compound & space group & system & method & remark & surface energy [J/m2] & observed \\
\hline
NaNbO2(11-20) surface & P6_3/mmc, hexagonal & 6.0 Å film & revPBE & doubtful: it includes the strain energy of another functional's geometry & 1.65 & - \\
ordered Mg0.2Cd0.8Se(11-20) surface & R3m, rhombohedral & 4.4 Å film & DFT-PBE & - & 0.24 & - \\
rutile-type SiO2(110) surface & - & 9.0 Å film & DFT-PBE & - & 1.16 & SiO2 (amorphous): mean surface energy = 0.27 J/m² (surface enthalpy) \\
TiCrSe2(10-10) surface & P-3m1, trigonal & 12.7 Å film & MACE-MPA-0 (machine-learned potential) & - & 0.45 & - \\
In2AlSb3(100) surface & I-4m2, tetragonal & 9.2 Å film & DFT-r2SCAN & - & 0.49 & - \\
ordered Ga0.4Al0.6As0.2Sb0.8(11-20) surface & R3m, rhombohedral & 8.6 Å film & MACE-MPA-0 (machine-learned potential) & - & 0.47 & - \\
Cd2HgSeTe2(11-20) surface & P3m1, trigonal & 9.0 Å film & PET-MAD-S 1.6 (machine-learned potential) & - & 0.24 & - \\
θ-Al2O3 & C2/m & (001) surface, 5.5 Å film & DFT (LDA) & doubtful: it includes the strain energy of another functional's geometry & 1.69 & Al2O3 (phase not stated): mean surface energy = 0.905 J/m² (polycrystal) \\
MnP-type PdSi & Pnma & (010) surface, 6.9 Å film & DFT-PBE & - & 1.30 & - \\
ordered GaP0.25As0.75(010) surface & Cm, monoclinic & 8.0 Å film & DFT-PBEsol & - & 0.71 & - \\
InPb(010) surface & C2/m, monoclinic & 6.9 Å film & DFT-PBEsol & - & 0.44 & - \\
B33 ZrNi(001) surface & - & 4.1 Å film & PW91 & - & 2.03 & - \\
PdIn2(010) surface & I4/mmm, tetragonal & 7.3 Å film & DFT-r2SCAN & - & 0.69 & - \\
delafossite AgInO2 & R-3m & (11-20) surface, 8.2 Å film & DFT-PBEsol & - & 0.96 & - \\
B4N2PAs(11-20) surface & P3m1, trigonal & 5.9 Å film & DFT-r2SCAN & doubtful: it includes the strain energy of another functional's geometry & -1.55 & - \\
In2GaSb3(100) surface & I-4m2, tetragonal & 4.5 Å film & DFT-PBEsol & - & 0.41 & - \\
Au(001) surface & Fm-3m, cubic & 12.2 Å film & EAM (force field) & - & 0.92 & Au (fcc, Fm-3m): mean surface energy = 1.4 J/m² \\
CoNiGeSi(010) surface & Pmc2_1, orthorhombic & 11.8 Å film & AM05 & doubtful: it includes the strain energy of another functional's geometry & 2.27 & - \\
CoAl4(001) surface & I4/m, tetragonal & 5.7 Å film & DFT (LDA) & doubtful: it includes the strain energy of another functional's geometry & 1.43 & - \\
rock-salt TiN & Fm-3m & (110) surface, 4.5 Å film & DFT-PBE & - & 2.79 & - \\
antifluorite Na2O(111) surface & - & 12.8 Å film & WC & doubtful: it includes the strain energy of another functional's geometry & 0.36 & - \\
C40 TaSi2 & P6422 & (0001) surface, 10.9 Å film & DFT-PBEsol & - & 2.63 & - \\
MgTiO3(001) surface & C2/m, monoclinic & 17.8 Å film & DFT-PBE & - & 0.73 & - \\
PtNiGe2(100) surface & Pmn2_1, orthorhombic & 5.4 Å film & DFT-PBE & - & 1.24 & - \\
Hf4CN3(11-20) surface & R-3m, rhombohedral & 8.0 Å film & DFT-r2SCAN & doubtful: it includes the strain energy of another functional's geometry & 3.22 & - \\
Ni2AsBi(11-20) surface & P-6m2, hexagonal & 5.7 Å film & PET-OMat-S (machine-learned potential) & - & 0.78 & - \\
rocksalt NaCl(110) surface & - & 10.1 Å film & PET-OMat-S (machine-learned potential) & - & 0.32 & NaCl (Fm-3m): surface energy = 0.3 J/m² (experimental) \\
PdSe2(001) surface & Pa-3, cubic & 6.2 Å film & DFT-PBE & - & 0.17 & - \\
ordered Hf0.5Ti0.5O2(100) surface & I-4m2, tetragonal & 5.9 Å film & MACE-MPA-0 (machine-learned potential) & - & 0.76 & - \\
TiPtSi(001) surface & Pnma, orthorhombic & 7.3 Å film & PET-MAD-S 1.6+D3(BJ) (machine-learned potential) & - & 2.84 & - \\
NiAu(10-10) surface & R-3m, rhombohedral & 4.1 Å film & MACE-MPA-0 (machine-learned potential) & - & 1.06 & - \\
tetrataenite (NiFe) & - & (110) facet, 7.0 Å film & DFT-PBE & doubtful: it includes the strain energy of another functional's geometry & 2.36 & - \\